MoSSe (space group R3m) | HSE06+D3 | calculated lowest direct band-gap energy E_dir: 2.161 eV | direction-averaged hole mass mh (harmonic mean): 0.865 mₑ
Cs2F6Ti (space group #225), (110) slab, 12.7 Å slab | hybrid DFT (HSE06) | calculated lowest direct band-gap energy E_dir: 7.142 eV
Br2HK (space group #140) | DFT (LDA) | calculated lowest direct band-gap energy E_dir: 4.078 eV
Cd3Se2Te3Zn2 (space group #44) | SCAN+rVV10 | calculated lowest direct band-gap energy E_dir: 0.847 eV
GaIn5Se5Te (space group #8), 2D sheet, 1-layer slab | rVV10 | calculated lowest direct band-gap energy E_dir: 1.108 eV
Cl6LaRb3 (space group #12) | hybrid DFT (HSE06) | calculated lowest direct band-gap energy E_dir: 6.423 eV
PbB2Se4 (space group I422), (100) surface, 7.4 Å film | TASK | calculated lowest direct band-gap energy E_dir: 2.631 eV
Bi2GeS2Te2 (space group #160) | GW (G₀W₀@PBEsol) | calculated lowest direct band-gap energy E_dir: 1.016 eV